Simulation summary

Q: What does DFT-r2SCAN give for the point defect Vac$_{\mathrm{As}}^{×}$ (next to 4 In) in indium aluminum arsenide In$_{2}$AlAs$_{3}$ in I$\bar{4}$m2, #119 (supercell size: 30 atoms, reference: pure elements) (remark: doubtful)?
A: The formation energy E$_{f}$ is 2.7 eV.

Task: estimate the DFT-PBEsol result for the point defect Vac$_{\mathrm{N}}^{×}$ in BC$_{2}$N in P222$_{1}$, #17 (-0.8% biaxial (010) strain, 64-atom supercell, elemental reference states).
Answer: formation energy E$_{f}$ 4.9 eV

Task: estimate the DFT-PBE result for the point defect Vac$_{\mathrm{O}}^{×}$ (4-fold site) in ordered Al$_{1.5}$In$_{0.5}$O$_{3}$ in R3, #146 (supercell size: 40 atoms, reference: pure elements).
Answer: formation energy E$_{f}$ 4.5 eV

Q: What does PBE+D3 give for a neutral Sb-on-S antisite (site 1 of 3) in Sb2STe2 in P1 (30-atom cell, from the pure elements) (remark: doubtful)?
A: The formation energy E$_{f}$ is 0.5 eV.

Q: What does DFT-PBE give for the point defect Ge$_{\mathrm{Se}}^{×}$ (site 1 of 4) in ordered Hg$_{2}$Sn$_{0.5}$Ge$_{0.5}$Se$_{4}$ in C2, #5 (supercell size: 28 atoms, reference: pure elements)?
A: The formation energy E$_{f}$ is 1.2 eV.

Task: estimate the DFT-PBEsol result for the point defect Vac$_{\mathrm{N}}^{×}$ (next to 2 Ge and 1 Si) in ordered Ge$_{2.5}$Si$_{0.5}$N$_{4}$ in I$\bar{4}$, #82 (supercell size: 28 atoms, reference: pure elements).
Answer: formation energy E$_{f}$ 3.3 eV

Q: What does SevenNet-0 (machine-learned potential) give for the point defect H$_{\mathrm{i}}^{×}$ in wurtzite MgTe in P6$_{3}$mc, #186 (36-atom supercell, Te-rich conditions)?
A: The formation energy E$_{f}$ is 0.8 eV.

Q: What does DFT-PBEsol give for a neutral Cu-on-Li antisite in LiCuGa2S4 in I-42m (32-atom cell, from the pure elements)?
A: The formation energy E$_{f}$ is 1.6 eV.

Q: What does r²SCAN+rVV10 give for the point defect Cu$_{\mathrm{i}}^{×}$ in WMo$_{2}$S$_{3}$Se$_{3}$ in Cm, #8 (supercell size: 27 atoms, reference: pure elements) (remark: doubtful: it includes the strain energy of another functional's geometry)?
A: The formation energy E$_{f}$ is 1.8 eV.

Task: estimate the AM05 result for the point defect Cl$_{\mathrm{i}}^{×}$ in Ca$_{3}$AsCl$_{3}$ in Pm$\bar{3}$m, #221 (supercell size: 28 atoms, reference: pure elements) (remark: doubtful: it includes the strain energy of another functional's geometry).
Answer: formation energy E$_{f}$ -0.2 eV

Q: What does DFT-PBEsol give for a neutral H interstitial in Sb4Te5Se in P1 (30-atom cell, from the pure elements)?
A: The formation energy E$_{f}$ is 0.8 eV.

Task: estimate the DFT (LDA) result for the point defect Vac$_{\mathrm{Li}}^{×}$ in lithium fluoride LiF (32-atom supercell, Li-rich conditions) (remark: doubtful: it includes the strain energy of another functional's geometry).
Answer: formation energy E$_{f}$ 7.3 eV

Q: What does r²SCAN+D3(BJ) give for the point defect Se$_{\mathrm{S}}^{×}$ (site 1 of 6) in TiSnS$_{3}$Se in P3m1, #156 (supercell size: 36 atoms, reference: pure elements)?
A: The formation energy E$_{f}$ is 0.4 eV.

Q: What does PET-OMat-S (machine-learned potential) give for the point defect P$_{\mathrm{As}}^{×}$ in ordered AlP$_{0.5}$As$_{0.5}$ in R3m, #160 (supercell size: 64 atoms, reference: pure elements)?
A: The formation energy E$_{f}$ is -0.3 eV.

Task: estimate the PET-OMat-S (machine-learned potential) result for the point defect Cl$_{\mathrm{P}}^{×}$ in Cs$_{4}$PCl in Pmc2$_{1}$, #26 (supercell size: 24 atoms, reference: pure elements).
Answer: formation energy E$_{f}$ -2.5 eV

Task: estimate the PET-OMAD-S (machine-learned potential) result for the point defect Vac$_{\mathrm{C}}^{×}$ (next to 3 Nb and 1 Si) in NbSiC$_{2}$ in P6$_{3}$mc, #186 (supercell size: 32 atoms, reference: pure elements).
Answer: formation energy E$_{f}$ 0.8 eV

Task: estimate the PET-MAD-S 1.6+D3(BJ) (machine-learned potential) result for the point defect Vac$_{\mathrm{Se}}^{×}$ in cubic Na$_{3}$SbSe$_{4}$ in I$\bar{4}$3m, #217 (supercell size: 32 atoms, reference: pure elements).
Answer: formation energy E$_{f}$ 0.8 eV

Q: What does SevenNet-0+D3(BJ) (machine-learned potential) give for a neutral S-on-Se antisite (site 3 of 3) in W4S5Se3 in P1 (24-atom cell, from the pure elements)?
A: The formation energy E$_{f}$ is -0.6 eV.

Q: What does DFT (LDA) give for the point defect P$_{\mathrm{As}}^{×}$ (site 3 of 3) in Ga$_{4}$Al$_{2}$P$_{3}$As$_{3}$ in P3m1, #156 (supercell size: 36 atoms, reference: pure elements)?
A: The formation energy E$_{f}$ is -0.2 eV.

Q: What does PET-MAD-S 1.6 (machine-learned potential) give for the point defect Ga$_{\mathrm{In}}^{×}$ (site 1 of 2) in ordered In$_{0.5}$Ga$_{0.25}$Al$_{0.25}$N in I$\bar{4}$, #82 (supercell size: 32 atoms, reference: pure elements)?
A: The formation energy E$_{f}$ is -0.8 eV.

Q: What does DFT-r2SCAN give for a neutral Si-on-Ni antisite in CoNiSi4 in R-3m (24-atom cell, from the pure elements)?
A: The formation energy E$_{f}$ is 3.5 eV.

Q: What does DFT-PBE give for the point defect Vac$_{\mathrm{As}}^{×}$ (site 2 of 2) in ordered InAs$_{0.4}$Sb$_{0.6}$ in Cm, #8 (supercell size: 30 atoms, reference: pure elements) (remark: doubtful)?
A: The formation energy E$_{f}$ is 2.2 eV.

Task: estimate the DFT-PBEsol result for the point defect B$_{\mathrm{i}}^{×}$ in cobalt nickel silicide Co$_{3}$NiSi$_{8}$ in Cmmm, #65 (supercell size: 24 atoms, reference: pure elements) (remark: doubtful: it includes the strain energy of another functional's geometry).
Answer: formation energy E$_{f}$ 2.4 eV

Q: What does PET-OMAD-S (machine-learned potential) give for a neutral Ti vacancy in β-Ti3Au in Pm-3n (32-atom cell, Au-rich)?
A: The formation energy E$_{f}$ is 1.7 eV.